Calculated properties

## ScIn₂AlN₄ [Amm2], Va_{In}[0], 32 atoms/cell
GW (G0W0@r2SCAN) results
theoretical maximum gap around the Fermi energy: 0.870 eV
theoretical occupied-unoccupied gap: 0.870 eV

## ordered Mg₀.₅Hg₀.₅O [R3̄m], Cu_{Mg}, 1 in every 13 substituted
r2SCAN+rVV10 results
theoretical maximum gap around the Fermi energy: 1.116 eV
theoretical occupied-unoccupied gap: 0.000 eV

## KNa₂ScI₆ [R3], Va_{I}[0] (site 1 of 2), 30 atoms/cell
r2SCAN meta-GGA results
theoretical maximum gap around the Fermi energy: 2.842 eV
theoretical occupied-unoccupied gap: 0.000 eV

## PbCdSe₂ [P6₃mc], Sn_{Pb}, 1 in every 8 substituted
LAK results
theoretical maximum gap around the Fermi energy: 1.456 eV
theoretical occupied-unoccupied gap: 1.456 eV